According to r2SCAN ΔSCF on r2SCAN+rVV10 geometries, an O atom (bonded to C, and to La of the surface; accepting an H bond from O) of intact adsorbed HCOOH on hydroxylated hexagonal La₂O₃(0001) surface at a coverage of 10.0 OH nm⁻² (coverage 0.83 per nm²) (remark: its lab check passed, but had no case like this; one of several forms of this termination; the surface is metastable, as it has a lower form; the substrate's O line converged slowly; at best metastable, as a reacted form is lower; a bond of the surface opens) has an initial-state contribution to the O 1s core-level shift relative to the substrate peak of 0.85 eV.
At the rev-vdW-DF2//r2SCAN+rVV10 level, the removal of one surface atom as TiF4(g) on fluorinated anatase TiO₂ (001) surface (4.7 terminal F/nm²) with 1.6 HF/nm² adsorbed (1.28 nm² cell) (remark: not checked against measurements; a rebuilt layer, which a real surface needn't reach; an upper bound) shows an E_rem, lowest value among the sites found, any ligands sourced from the surface of 2.66 eV.
According to transition-state theory on rev-vdW-DF2 with r2SCAN+rVV10's prefactor, an isolated N atom on pristine Pnma-NiSi(010) (b < a, c) (remark: the same calculation in r2SCAN+rVV10 missed its lab check on barriers; probably depends on the cell's size; the thin slab distorts; the surface is metastable, as it has a lower form) has a hopping rate per path in the second easiest direction at 25 °C of 2.2e-23 s⁻¹, a hopping rate per path in the second easiest direction at 100 °C of 3.4e-16 s⁻¹, a hopping rate per path in the second easiest direction at 250 °C of 5.3e-08 s⁻¹ and a hopping rate per path in the second easiest direction at 400 °C of 0.0019 s⁻¹.
At the PBE0-D3(BJ)//ωB97X-D3(BJ) level, the gas-phase dissociative electron attachment e⁻ + YCp2H → YCp2⁻ + H (remark: not checked against measurements) shows a thermodynamic threshold energy at 0 K of 2.66 eV.
According to BEEF-vdW on rev-vdW-DF2 geometries, an ordered monolayer of the thiol C11H22S (R-SH → RS* + ½ H2, R = undec-10-enyl) on pristine Ta(110) (4.35 molecules per nm², 1 per cell) (remark: this kind of calculation missed its lab check; such changes were mostly too negative) has a WF shift vs. uncoated substrate of -2.00 eV.
According to PBEsol on r2SCAN geometries, Y migration by the vacancy mechanism in NiAl (Pm-3m) (on Al's site, paired with a vacancy of Al) (remark: the same calculation in r2SCAN missed its lab check) has a Q at fixed vacancy concentration of 1.57 eV.
At the DD-r2SCAN level, a pair made of a H interstitial and a Ge atom occupying a Si lattice site (Hᵢ–Ge_Si) in β-Si₃N₄ (#176) (net spin 1 μB at charge -2 and 0 μB at charge -3, in a metastable form at charge -2) (remark: it has rearranged away from the named sites; one charge is never the lowest (negative U); the pair isn't bound at some charges; such values missed their lab check) shows a photoluminescence linewidth at 0 K for recombination of a valence-band hole with the defect in charge state -3 of 0.55 eV.
At the transition-state theory on HSE06-D3(BJ)//r2SCAN+rVV10 with a CCSD(T) cluster correction level, the reaction O-H* + TiCl4 → O-TiCl3* + HCl (first ligand exchange) on Ge(100)-(2×1), with one OH and one H on each dimer, and every OH on the same side of the row (1.28 nm² cell) (remark: r2SCAN+rVV10 missed its lab check on barriers) shows a log10 k_ads→TS (k in s⁻¹) at 100 °C of 3.2, a log10 k_ads→TS (k in s⁻¹) at 200 °C of 5.2, a log10 k_ads→TS (k in s⁻¹) at 300 °C of 6.5 and a log10 k_ads→TS (k in s⁻¹) at 400 °C of 7.4.
At the RPBE on r2SCAN geometries level, a Ga atom occupying a C lattice site (Ga_C) in W₂C (tungsten carbide) (#162) (the lowest of the inequivalent sites, rich limits set by the pure elements or spontaneous vacancies, ignoring other compounds) (remark: not checked against measurements) shows a Ga impurity formation energy in the W-rich limit, referenced to bulk Ga of 4.70 eV and a Ga impurity formation energy in the C-rich limit, referenced to bulk Ga of 4.80 eV.
At the harmonic transition-state theory on RPBE//rev-vdW-DF2 level, the reaction SiHCH3* → CH3* + SiH* on Sc/Si-terminated ScSi(010) (axes c < a < b) shows a 200 °C forward rate constant, log10(k/s⁻¹) of 8.0, a 300 °C forward rate constant, log10(k/s⁻¹) of 8.9, a 400 °C forward rate constant, log10(k/s⁻¹) of 9.6 and a log10 of the backward rate constant in site⁻¹ s⁻¹ at 300 °C and unit coverages of 5.1.
According to DD-PBE0 on HSE06 geometries, Cr on Ga's site in zinc-blende GaP (F-43m) (charge 0, spin 3/2, about C3v symmetry, nucleus: P with 3 Ga at 2.35 Å and 1 Cr at 2.38 Å, 2.38 Å from the atom with the most spin) has a net spin within the atom's Voronoi cell of 0.013 electrons.
At the ωB97M-V/C-PCM//B3LYP-D4 level, the aqueous cleavage of the Zn-O bond of Zn(OH)(H2O)2-OZn(OH)(H2O)2 (a cluster model of an oxide of In, Ga, Zn or Sn, such as IGZO or ITO) by acid hydrolysis with H3O⁺ (3 further explicit waters, etchant at 1 mol/L, hydrolysis) (remark: this method missed its lab check; the metal has fewer neighbors than in many solids, so may react far more easily than its film; the metal may hold too few waters; ωB97M-V's barriers on metals are below measured ones; forms with a further bridge, which can be much lower, were left out) shows an activation free energy at 25 °C (largest rise from the reactants or any earlier minimum) of 33.4 kJ mol⁻¹ and a log10(k_Eyring/s⁻¹) per bond at 25 °C with 1 mol/L etchant of 6.9.